Q: What does LAK on r²SCAN geometries give for an O atom (bonded to 2 In and 1 Ga; 2.98 Å from the defect) at an O vacancy (charge 0; the missing O was bonded to 2 In and 1 Ga; nearest metals In at 1.5 Å, In at 2.0 Å, Ga at 2.9 Å, Ga at 3.2 Å and In at 3.2 Å) in amorphous InGaZnO4 of low density (5.53 g/cm³) (remark: such values missed their lab check; a learned potential made the glass)?
A: The quadrupole coupling C_Q of ¹⁷O is 5.28 MHz.